Calculated properties

compound, space group, case, functional, result
YSbS3, P21/m, -, PET-OMAD-S (machine-learned potential), V/N 22.3 Å³/atom
InGa4BAs6, P3m1, -, PET-MAD-S 1.6+D3(BJ) (machine-learned potential), GH 41.39 GPa; Young's modulus E in the Hill approximation 103.9 GPa; elastic stiffness coefficient c11 126.3 GPa; elastic stiffness coefficient c12 42.07 GPa; elastic stiffness coefficient c13 35.54 GPa; elastic stiffness coefficient c33 158.6 GPa
YBi3O4Se2, Amm2, +0.5% biaxial strain in the (001) plane, r2SCAN+rVV10, V/N 18.2 Å³/atom
W4Nb3Mo, Cm, +1.5% biaxial strain in the (001) plane, LDA, DOS within ~0.2 eV of EF 0.468 states/eV per atom; ΔE vs. the undeformed cell 9.352 meV/atom; average in-plane stress (tensile positive) 6.223 GPa